Within PBEsol, Zn migration by the interstitial mechanism in theta-Al2O3 (C2/m) (path: the lowest for long-range travel along one line, charge +2) (remark: not checked against measurements) is found to have a ΔP_min, lowest principal value of the transition-state elastic dipole tensor less the orientational average of the ground-state one (P > 0 for expansion) of -17.9 eV, an intermediate principal value of the saddle-point elastic dipole tensor relative to the orientation-averaged ground state (positive = expansive) of 0.9 eV and a largest principal value of the saddle-point elastic dipole tensor relative to the orientationally averaged ground-state dipole tensor (positive for lattice expansion) of 12.1 eV.